Simulation summary

| Compound | Space group | System | Theory | Result |
|---|---|---|---|---|
| La2V2O9 | C2/m | pressure: 5 GPa | PBEsol | lattice constant a 14.72 Å; lattice constant b 3.686 Å; lattice constant c 6.285 Å; density 5.304 g/cm³; mean distance to the nearest neighbour 1.901 Å; shortest distance from La to its first shell of neighbours 2.254 Å |
| MoNiP2 | P-3m1 | - | PBEsol | lattice constant a 3.310 Å; lattice constant c 5.533 Å; density 6.853 g/cm³; mean distance to the nearest neighbour 2.311 Å; shortest distance from Ni to its first shell of neighbours 2.260 Å; longest distance from Ni to its first shell of neighbours 2.260 Å |
| ScGaAlN3 | I4mm | - | PBEsol | lattice constant a 3.048 Å; lattice constant c 12.61 Å; density 5.205 g/cm³; mean distance to the nearest neighbour 2.030 Å; shortest distance from Sc to its first shell of neighbours 2.157 Å; longest distance from Sc to its first shell of neighbours 2.191 Å |
| Sc3In2AlN6 | C2/m | (001) biaxial strain, ε = -1.5% | PBE | lattice constant a 13.62 Å; lattice constant b 3.168 Å; lattice constant c 6.420 Å; density 5.824 g/cm³; mean distance to the nearest neighbour 2.162 Å; shortest distance from In to its first shell of neighbours 2.242 Å |